rhombohedral Be2Br8CsSb (R-3) | r²SCAN+rVV10 shifted to the HSE06 gap | refractive index perpendicular to the c axis at 589 nm 2.19 | refractive index nc at 589 nm 2.22
tetragonal GeMnPt6 (P4/mmm) | r2SCAN | Mn 3d partial density of states at the Fermi level per eV per Mn atom 0.13 | Pt 5d partial density of states at the Fermi level per eV per Pt atom 0.78 | Ge 4s partial density of states at the Fermi level per eV per Ge atom 0.042 | Ge 4p partial density of states at the Fermi level per eV per Ge atom 0.12
tetragonal AtNTh (P4/nmm) | r²SCAN+rVV10 | ΔE(VB1–VB2) 0.00 eV
CrBrCl2 (C2/m) | r²SCAN+U+rVV10 shifted to the HSE06 gap | n(0) 2.06 | ion-clamped dielectric constant 4.23 | n(589 nm) 2.14 | Δn(λ → ∞) 0.126 | birefringence at 589 nm 0.157 | Abbe number 16
moëloite (Pb6S17Sb6) | r²SCAN with spin–orbit coupling | r2SCAN-calculated gap including spin-orbit effects 1.08 eV
BGaNi2O5 ludwigite | r²SCAN+U | electron effective mass me* along the c direction 2.1 mₑ | electron effective mass me* along the b direction 21 mₑ | electron mass parallel to the a-axis 38 mₑ
CaMo2O2(PO4)2 (C2/c) | r²SCAN+U | effective mass of holes in the a direction 0.33 mₑ | m*h,b 0.88 mₑ | hole effective mass mh* normal to the (001) plane 19 mₑ
monoclinic C4H4BrCsN2O3 (P21/c) | r²SCAN+rVV10 | C11 39.8 GPa | C12 16.3 GPa | C13 10.2 GPa | C22 29.6 GPa | C23 8.5 GPa | C33 15.4 GPa
trigonal HgSb2 (P-3m1) | r²SCAN+rVV10 | C11 66.9 GPa | C12 10.8 GPa | C13 25.2 GPa | C33 42.1 GPa | C44 18.1 GPa | C14 -12.9 GPa
tetragonal CuGe2P4Si (I-42m) | r2SCAN | DOS(EF) 0.36 per eV per atom
monoclinic AlCu4Zn5 (C2/m) | r2SCAN | volume 13.7 A^3/atom
monoclinic Pb2Se8U3 (C2/m) | r²SCAN+rVV10 | spin polarization of the current 100 %
AuTi4S8 (F-43m) | r2SCAN | DOS(EF) 0.50 per eV per atom
tetragonal AuCu5Ga2 (I4/mmm) | r2SCAN | Vzz(Ga) -0.84 ×10²¹ V/m² | EFG asymmetry parameter η at the Ga site 0.39 | abs(CQ) for Ga 3.46 MHz | highest-frequency Ga NQR line 1.77 MHz
trigonal Cl6PdRbSc (P312) | r²SCAN+rVV10 | μ0M 0.089 T
monoclinic CoRhSb2Ti2 (Pm) | r2SCAN | mean Bader charge on titanium atoms 1.42 e | mean Bader charge on cobalt atoms -0.91 e | mean Bader charge on rhodium atoms -1.33 e | mean Bader charge on antimony atoms -0.30 e